{"formula": "rhombohedral magnesium zinc telluride (MgZnTe2)", "sg": "R3m", "case": "Ag_Zn (site 1 of 2), 1 in 8", "xc": "DFT (PBEsol)", "substitution energy [eV]": 1.3}
{"formula": "B2 TiZn", "sg": "Pm-3m", "xc": "DFT (PBEsol)", "unit-cell parameter a [Å]": 3.100, "ρ [g/cc]": 6.313, "average nearest-neighbor distance [Å]": 2.685, "minimum distance between any two atoms [Å]": 2.685, "experiment": "a = 3.146 Å (B2 (CsCl type))"}
{"formula": "FeCo3Ni4B4", "sg": "Amm2", "xc": "r2SCAN meta-GGA", "mean separation ⟨d⟩ between cobalt and its 15 closest neighbors [Å]": 2.456}
{"formula": "orthorhombic tungsten molybdenum selenide (WMoSe4)", "sg": "Pmma", "case": "Mo_Se^{0} (next to 2 Mo and 1 W), 24-atom cell", "xc": "DFT-LDA", "M_tot per cell [μB]": 1.999, "maximum spin magnetic moment on a single atom [μB]": 1.420}
{"formula": "tetragonal cerium cobalt silicide (CeCo2Si2)", "sg": "I4/mmm", "case": "(100) face, 3.9 Å film", "xc": "r2SCAN+rVV10", "ionization potential [eV]": 4.1}
{"formula": "trigonal scandium indium nitride (Sc2InN3)", "sg": "P-3m1", "xc": "r2SCAN meta-GGA", "unit-cell parameter a [Å]": 3.232, "lattice constant c [Å]": 7.820, "ρ [g/cc]": 5.791, "average nearest-neighbor distance [Å]": 2.260, "minimum distance between any two atoms [Å]": 2.244}
{"formula": "Pd2Au3", "sg": "C2/m", "xc": "PET-OMat-S (machine-learned potential)", "ΔHf [eV per atom]": -0.1}
{"formula": "hexagonal C2NZr3", "sg": "P6_322", "xc": "MACE-MPA-0 (machine-learned potential)", "ΔHf [eV per atom]": -1.1}
{"formula": "rhombohedral potassium titanium selenide (KTiSe2)", "sg": "R3m", "case": "(11-20) face, 3.7 Å film", "xc": "DFT (PBEsol)", "ionization potential [eV]": 3.5}
{"formula": "magnesium cadmium chloride (MgCdCl4)", "case": "2D sheet", "xc": "PW91", "conduction band minimum below the vacuum level [eV]": 3.6}
{"formula": "cubic cuprous oxide (Cu2O)", "sg": "Pn-3m", "case": "(111) face, 12.1 Å film", "xc": "rigid-ion Morse (force field)", "surface energy σ [J/m2]": 0.7}
{"formula": "alpha-tungsten trioxide", "sg": "P4/ncc", "case": "(100) face, 13.2 Å film", "xc": "DFT (PBE)", "ionization potential [eV]": 8.6}
{"formula": "trigonal magnesium cadmium zinc oxide (MgCd2ZnO4)", "sg": "P3m1", "case": "v_Zn^{0}, 32-atom cell", "xc": "HSE06 hybrid DFT", "computed max. energy gap near EF [eV]": 0.704, "computed energy separation between the highest filled and lowest empty states [eV]": 0.433, "M_tot per cell [μB]": 2, "maximum spin magnetic moment on a single atom [μB]": 0.466}
{"formula": "tetragonal HZO (HfZrO4)", "sg": "I4_1/a", "case": "(110) face, 5.4 Å film", "xc": "PET-MAD-S 1.6 (machine-learned potential)", "surface energy σ [J/m2]": 1.9}
{"formula": "WRu3", "sg": "P63/mmc", "case": "(0001) surface, 8.6 Å film", "xc": "rVV10", "computed bandgap energy [eV]": 0.0}
{"formula": "orthorhombic yttrium scandium indium nitride (YSc3InN5)", "sg": "Imm2", "case": "(010) face, 4.6 Å film", "xc": "DFT (PBEsol)", "conduction band minimum below the vacuum level [eV]": 2.8}
{"formula": "hexagonal MoRu intermetallic", "sg": "P-6m2", "case": "(11-20) face, 6.8 Å film", "xc": "DFT (PBE)", "computed bandgap energy [eV]": 0.0, "experiment": "bulk Mo0.5Ru0.5 (alloy): band gap 0 eV (a metal, no gap)"}
{"formula": "monoclinic copper indium aluminum oxide (Cu4In3AlO8)", "sg": "P2/m", "xc": "SevenNet-0 (machine-learned potential)", "Hill shear modulus [GPa]": 33.70, "modulus of elasticity (Hill average) [GPa]": 93.17, "ν_VRH": 0.382}
{"formula": "cubic strontium disilicide (SrSi2)", "sg": "P4_332", "case": "(001) face, 9.7 Å film", "xc": "revTPSS", "remark": "doubtful: it includes the strain energy of another functional's geometry", "surface energy σ [J/m2]": 0.9}
{"formula": "SnSiGe2", "sg": "I-42d", "case": "(110) surface, 8.4 Å film, hydrogen-capped", "xc": "r2SCAN meta-GGA", "ionization potential [eV]": 4.7}
{"formula": "hexagonal yttrium oxide", "sg": "P-3m1", "case": "(0001) face, 11.6 Å film", "xc": "MACE-MPA-0+D3(BJ) (machine-learned potential)", "surface energy σ [J/m2]": 1.1, "experiment": "Y2O3 (cubic, Ia-3): mean surface energy 1.66 J/m² (surface enthalpy)"}
{"formula": "cubic neodymium monoxide (NdO)", "sg": "Fm-3m", "case": "(001) face, 5.0 Å film", "xc": "DFT (PBEsol)", "density of states within about 0.2 eV of the Fermi energy [states/eV per atom]": 6.349, "spin polarization around the Fermi energy [%]": 97.31, "maximum spin magnetic moment on a single atom [μB]": 3.487}
{"formula": "cubic ceria", "case": "v_Ce^{0}, 24-atom cell", "xc": "DFT (PBEsol)", "mean radial displacement of the defect's first coordination shell (positive outward) [Å]": 0.104, "maximum host-atom displacement [Å]": 0.104}
{"formula": "PbSnO2", "sg": "P4mm", "case": "sheet, 1 layer", "xc": "r2SCAN meta-GGA", "remark": "doubtful", "conduction band minimum below the vacuum level [eV]": 1.5}
{"formula": "monoclinic MnPt2Ni9 intermetallic", "sg": "P2/m", "xc": "DFT (PBE)", "density of states within about 0.4 eV of the Fermi energy [states/eV per atom]": 1.316, "spin polarization around the Fermi energy [%]": -40.46, "maximum spin magnetic moment on a single atom [μB]": 3.320}
{"formula": "hexagonal zinc tin nitride (ZnSnN2)", "sg": "P-6m2", "case": "(11-20) face, 3.6 Å film", "xc": "PET-OMat-S (machine-learned potential)", "surface energy σ [J/m2]": 0.9}
{"formula": "monoclinic AsNa3S2Se2", "sg": "P2_1", "xc": "DFT (PBEsol)", "cell volume per atom [Å^3/atom]": 23}
{"formula": "orthorhombic hafnium zirconium hydride (HfZrH4)", "sg": "Imma", "case": "O_i^{0}, 24-atom cell", "xc": "r2SCAN meta-GGA", "maximum host-atom displacement [Å]": 2.282}
{"formula": "trigonal Li5Al4 intermetallic", "sg": "P-3m1", "case": "(11-20) face, 6.7 Å film", "xc": "PBE+D3(BJ)", "density of states within about 0.2 eV of the Fermi energy [states/eV per atom]": 0.413}
{"formula": "tetragonal cesium manganese phosphide (CsMn2P2)", "sg": "I4/mmm", "case": "As_P, 25% As", "xc": "DFT (PBEsol)", "unit-cell parameter a [Å]": 3.766, "lattice constant c [Å]": 14.66, "doped-site bond distance d_avg, averaged over the 4 nearest neighbours [Å]": 2.361, "change in average atomic volume [%]": 1.948}
{"formula": "monoclinic AlGaIn4S3Se3", "sg": "Cm", "xc": "r2SCAN+D3(BJ)", "hole effective mass (harmonic mean over directions) [m0]": 0.445}
{"formula": "orthorhombic LaBi2 intermetallic", "sg": "Cmce", "case": "(110) face, 9.2 Å film", "xc": "PET-MAD-S 1.6 (machine-learned potential)", "surface energy σ [J/m2]": 0.8}